Calculated properties

iPrOH adsorbed on dried amorphous SiO2, with strained, exposed Si and 1.4 free OH per nm², coverage 0.69 per nm², intact
functional: HSE06-D3//r2SCAN+rVV10
remark: the same calculation in r2SCAN+rVV10 missed its lab check; one small patch, and a learned potential made the glass; the surface is metastable, as it has a lower form; at best metastable, as a reacted form is lower in r2SCAN+rVV10
ΔE_ads (negative means binding): -1.44 eV

CH2NH2(ads) → CH2(ads) + NH2(ads) on Ru(10-11)
functional: r2SCAN+rVV10//rev-vdW-DF2
remark: the same calculation in rev-vdW-DF2 missed its lab check
activation energy from the adsorbed reactant: 1.11 eV

a-WO3 surface (4.1 OH nm⁻²) representing the native oxide of tungsten, reaction [C4H12NSi]H* + MoO2Cl2 → [C4H12NSi]MoO2Cl* + HCl at a full inhibitor layer of bis(dimethylamino)dimethylsilane (bound by SiMe2(NMe2)2 + 2 H* → SiC4H13N* + C2H7N; 2.0 per nm²), 1.46 nm² cell, gas at 10 Pa
functional: transition-state theory on HSE06-D3(BJ)//r2SCAN+rVV10
remark: not checked against measurements; a product has no bond to the surface, and might desorb; from a constrained structure, not a true saddle; one patch of a glass that a learned potential made; other bonds change too; the reference layer relaxed to a lower form; with estimated vibrations
log10 of the net rate per site in s⁻¹ at 250 °C, ignoring competing reactions: -0.5
log10 of the net rate per site in s⁻¹ at 400 °C, ignoring competing reactions: -0.6
log10 of the net rate per site in s⁻¹ at 550 °C, ignoring competing reactions: -0.5

bare Mo(110), reaction MeSH → CH3S* + H* (by C-H scission; MeSH = methanethiol), 1.12 nm² cell, gas at 10 Pa
functional: transition-state theory on rev-vdW-DF2//r2SCAN+rVV10
remark: this method missed its lab check on sticking probabilities; assumes that the H is carried off; with estimated vibrations
log10 of the net rate per site in s⁻¹ at 150 °C, ignoring competing reactions: 4.5
log10 of the net rate per site in s⁻¹ at 250 °C, ignoring competing reactions: 4.5
log10 of the net rate per site in s⁻¹ at 350 °C, ignoring competing reactions: 4.5
log10 of the net rate per site in s⁻¹ at 450 °C, ignoring competing reactions: 4.5

CHCHC(ads) → CHC(ads) + CH(ads) on PtSi(011) with Si termination, axes b < a < c
functional: rev-vdW-DF2
remark: this method missed its lab check
activation energy from the adsorbed reactant: 2.08 eV

low-density a-InGaZnO4 (ρ = 5.53 g/cm³), O atom (neighbours Ga at 1.85 Å (which has 4 O), Ga at 1.89 Å (3 O), Zn at 2.01 Å (4 O); 2.94 Å from the defect) at an O vacancy (charge +1; the missing O was bonded to 1 In and 2 Ga; nearest metals Ga at 1.7 Å, In at 1.8 Å, Ga at 2.5 Å, Zn at 3.4 Å and In at 3.4 Å)
functional: LAK on r2SCAN geometries
remark: a learned potential made the glass; this form is never the stable one in HSE06
spin-up minus spin-down s-electron count in the atomic PAW sphere: 0.010 electrons
spin-up minus spin-down p occupancy of the atom's PAW sphere: 0.061 electrons

H-covered GaP(001), 2×2 reconstructed, reaction Ga(CH3)3(g) + H* → Ga(CH3)2* + CH4(g) (exchange with a surface group; the molecule's C atom bonds to the surface group's H atom, and the rest of the molecule stays on the surface) at a surface P atom, one H on each dimer, 1.18 nm² cell
functional: transition-state theory on rev-vdW-DF2//r2SCAN+rVV10
remark: not checked against measurements
log10 r (r in s⁻¹ per free site), from the gas phase at 1 Torr and 400 °C: -2.3
log10 r (r in s⁻¹ per free site), from the gas phase at 1 Torr and 550 °C: -1.8
log10 r (r in s⁻¹ per free site), from the gas phase at 1 Torr and 700 °C: -1.5
log10 k_ads→TS (k in s⁻¹) at 400 °C: 4.9
log10 k_ads→TS (k in s⁻¹) at 550 °C: 6.3
log10 k_ads→TS (k in s⁻¹) at 700 °C: 7.3

gas-phase reaction Ti(NCO)(OMe)3 → Ti(OMe)3 + NCO
functional: a collision-limit estimate on CCSD(T)//PBE0-D3(BJ)
remark: not checked against measurements
upper bound on log10(k∞/s⁻¹) at 200 °C: -27.0
upper bound on log10(k∞/s⁻¹) at 300 °C: -18.6
upper bound on log10(k∞/s⁻¹) at 400 °C: -12.8